First-principles data

formula & space group & case & functional & result \\
\hline
Al₃BN₄ & No. 215 & (110)-plane biaxial strain: +1%, cell clamped out of plane & DFT-LDA & E_strained − E_unstrained 3.309 meV atom⁻¹; avg. in-plane stress (+ = tension) 5.762 GPa \\
GaBiO4 & Cmmm & +6.75% shear strain between [100] and [001] & SCAN & E_strained − E_unstrained 11.04 meV atom⁻¹; σ_shear 4.323 GPa \\
InKS & No. 11 & biaxially strained by +3% in the (001) plane & DFT (PBEsol) & E_strained − E_unstrained 3.992 meV atom⁻¹; avg. in-plane stress (+ = tension) 0.697 GPa \\
ZnSe & No. 160 & biaxially strained by -1% in the (0001) plane & Stillinger-Weber (force field) & E_strained − E_unstrained 1.555 meV atom⁻¹; avg. in-plane stress (+ = tension) -1.099 GPa \\